[HSE06-D3(BJ)//r²SCAN+rVV10 with a CCSD(T) cluster correction] Cl-Si(110) surface, reaction AsH3(g) + Cl* → AsH2* + HCl(g) (exchange with a surface group; the two bonds swap partners) at a surface Si atom, 1.25 nm² cell (remark: not checked against measurements; includes the strain of a crowded layer): adsorption energy before reaction (negative if bound) = -0.18 eV, reaction energy (from the separated reactants to the separated products) = 0.35 eV
[HSE06-D3(BJ)//r²SCAN+rVV10 with a ωB97M-V cluster correction] β-phase Si3N4 (0001) surface functionalized with NH2 at 6.0 groups/nm² and NH at 6.0 groups/nm², etch step (*N)2(*NH)SiF + PF5(g) → (*N)2SiF2···*NH(PF4) (PF5 adding across the Si-N back bond (to *NH)), 1.50 nm² cell (remark: not checked against measurements): adsorption energy before reaction (negative if bound) = -0.48 eV